DFT results

Task: estimate the r2SCAN+rVV10 with HSE06 band edges result for layered LiNbO2 (0001)/tetragonal MgF2 (110), lattice match 2.
Answer: valence band lineup (LiNbO2 measured from MgF2) 8.49 eV and conduction band lineup (LiNbO2 measured from MgF2) 1.21 eV

Task: estimate the r2SCAN+rVV10 result for face-centered cubic Au (100) deposited on orthorhombic GaO2H (100).
Answer: minimum interfacial distance 2.61 Å and potential step due to the interface dipole 0.742 eV

Q: What does r2SCAN+rVV10 give for face-centered cubic Au (100) deposited on tetragonal BaS3 (100) (remark: this method failed a lab check: work of separation)?
A: The ideal work of separation is 0.954 J/m2.

Task: estimate the r2SCAN+rVV10 with HSE06 band edges result for cubic CaF2 (111)/GaSe (0001) [P63/mmc].
Answer: valence band lineup (CaF2 measured from GaSe) -4.06 eV and conduction band lineup (CaF2 measured from GaSe) 3.64 eV

Task: estimate the r2SCAN+rVV10 result for a CuPd (110)/Si-terminated La2SiO5 (010) stack.
Answer: equilibrium interface separation d_eq 1.78 Å

Q: What does r2SCAN+rVV10 give for cubic MgTe2 (110) deposited on tetragonal Ga2AsP (100) [zincblende (110)]?
A: The ideal work of separation is 0.589 J/m2, the minimum interfacial distance is 2.69 Å and the potential step due to the interface dipole is -0.379 eV.

Q: What does r2SCAN+rVV10 give for P-6m2 MoP(10-10) on P63/mmc Zn(0001)?
A: The ideal work of separation is 1.36 J/m2, the minimum interfacial distance is 2.43 Å and the work function of MoP minus that of Zn is 1.15 eV.

Q: What does r2SCAN+rVV10 give for Fm-3m Co2FeGa(110) on R-3m Ba3As2O8(01-12) (remark: this method failed a lab check: work of separation)?
A: The ideal work of separation is 0.647 J/m2.

Task: estimate the r2SCAN+rVV10 result for cubic FeNi3 (100) deposited on cubic SrN2O6 (100).
Answer: minimum interfacial distance 1.77 Å and potential step due to the interface dipole 0.0572 eV

Task: estimate the r2SCAN+rVV10 result for TaNb3Te8 in P-6m2, No. 187.
Answer: work of adhesion to the MgO(001) surface from r2SCAN with the rVV10 van der Waals correction 0.39 J/m2

Task: estimate the r2SCAN+rVV10 result for PbFCl-type LaSF (001) deposited on orthorhombic LaYO3 (100).
Answer: ideal work of separation 1.41 J/m2, minimum interfacial distance 2.14 Å and potential step due to the interface dipole 1.07 eV

Task: estimate the r2SCAN+rVV10 result for cubic BaO (100) deposited on cubic KZnF3 (110), lattice match 2.
Answer: ideal work of separation 0.364 J/m2, minimum interfacial distance 2.70 Å and potential step due to the interface dipole -0.488 eV